Calculated properties

Calculations on a Ga3 Sr2(100) slab (No. 43) (15.6 Å film) with PBEsol yield an electron work function of 2.63 eV.

With r2SCAN+rVV10, we obtain for Bi1 In1 Sb1 (No. 194) (remark: doubtful: the cell and its end members may not have kept one structure) a mixing enthalpy with respect to P6/mmm InBi2 and P6/mmm InSb2 of -2.491 meV per atom.